Calculated properties

Task: estimate the r2SCAN+rVV10 result for atomic N adsorbed on fluorinated monoclinic ZrO2(001), with 7.5 bridging F per nm² (adsorbate density 0.93 nm^-2) (remark: a bond of the surface opens).
Answer: length of the shortest adsorbate-to-surface N-Zr bond 2.03 Å and length of the shortest adsorbate-to-surface N-O bond 1.27 Å